Simulation summary

HgCu2GeTeS3 (#8) / Boltzmann equation in r2SCAN / proportion of κ_L due to wave-like phonon tunnelling at 300 K (Boltzmann equation, r2SCAN): 7.33 % / ratio of the largest to the smallest principal lattice thermal conductivity at 300 K calculated with r2SCAN: 1.4 / r2SCAN phonon thermal conductivity κ_ph in the direction of poorest heat conduction at 300 K: 1.04 W/mK / r2SCAN average phonon linewidth-to-frequency ratio at 300 K: 4.1 % / average lattice thermal conductivity at 300 K from the Boltzmann transport equation with r2SCAN: 1.31 W/mK
GaGe6Sb (#121) / DFT (r2SCAN) / theoretical density: 5.33 g/cm3 / decomposition energy (negative if stable): 65 meV per atom / cohesive energy: 3.58 eV per atom